First-principles data

crystal & symmetry & system & method & remark & result \\
\hline
beta-Si₃N₄ & - & H–H defect pair (Hᵢ–Hᵢ), net magnetization 1 μB (q = -1), 0 μB (q = -2), metastable geometry for q = -1 & r2SCAN meta-GGA & one charge is never the lowest (negative U); the pair isn't bound at some charges; from an extrapolated curve; such barriers missed their lab check, and real ones can be far lower & classical capture barrier from the configuration-coordinate curves (hole capture at charge -2) 0.88 eV \\
monoclinic HfO2 & P21/c & Ti on Hf's site next to a vacancy of O, on the O site with 4 Hf neighbours at a mean 2.20 Å, net spin 1 μB at charge -1 and 2 μB at charge -2 & DD-r2SCAN & from an extrapolated curve; such barriers missed their lab check, and real ones can be far lower & classical capture barrier from the configuration-coordinate curves (electron capture at charge -1) 0.01 eV \\
Si2N2O & Cmc21 & O on N's site, net spin 0 μB at charge +1 and 1 μB at charge 0 & r2SCAN meta-GGA & one charge is never the lowest (negative U); one vibration describes it poorly; such barriers missed their lab check, and real ones can be far lower & classical capture barrier from the configuration-coordinate curves (hole capture at charge 0) 0.33 eV \\
bixbyite In₂O₃ & - & vacancy–F defect pair (V_In–F_O), indium site having 6 oxygen neighbours, mean distance 2.19 Å, excess of spin-up over spin-down worth 1 μB at charge +1 and 0 μB at charge 0 & HSE06 hybrid DFT & one charge is never the lowest (negative U); a lower electronic state was found; the host also self-traps holes; from an extrapolated curve; such barriers missed their lab check, and real ones can be far lower & classical capture barrier from the configuration-coordinate curves (hole capture at charge 0) 0.05 eV \\
α-quartz SiO2 & P3221 & C on Si's site next to Ge on Si's site, net spin 0 μB at charge 0 and 1 μB at charge -1 & HISS & one charge is never the lowest (negative U); one vibration describes it poorly; from an extrapolated curve; such barriers missed their lab check, and real ones can be far lower & classical capture barrier from the configuration-coordinate curves (electron capture at charge 0) 0.28 eV; Marcus capture barrier (electron capture at charge 0) 0.21 eV; Marcus capture barrier (hole capture at charge -1) 2.06 eV \\
alpha-Al₂O₃ & R-3c, no. 167 & In substitutional on Al (In_Al), net spin moment: 1 μB for charge -1, 0 μB for charge -2 & DD-r2SCAN & one charge is never the lowest (negative U); such barriers missed their lab check, and real ones can be far lower & classical capture barrier from the configuration-coordinate curves (electron capture at charge -1) 0.00 eV; Marcus capture barrier (electron capture at charge -1) 0.00 eV \\
rutile GeO₂ & - & N substitutional on O (N_O), net magnetization 0 μB (q = +5), 1 μB (q = +4), metastable geometry for q = +5 & r2SCAN meta-GGA & it has rearranged away from the named sites; the same atoms are lower as another defect; an unsure charge correction; one charge would lose its carrier to a band; such barriers missed their lab check, and real ones can be far lower & classical capture barrier from the configuration-coordinate curves (hole capture at charge +4) 0.96 eV \\
4H-SiC & - & O–N defect pair (O_C–N_C), h and k C sites, moment 0 μB for q = +1 and 1 μB for q = 0, metastable structure for q = +1 & HSE06 hybrid DFT & one charge is never the lowest (negative U); from an extrapolated curve; such barriers missed their lab check, and real ones can be far lower & classical capture barrier from the configuration-coordinate curves (electron capture at charge +1) 0.16 eV; Marcus capture barrier (electron capture at charge +1) 0.13 eV \\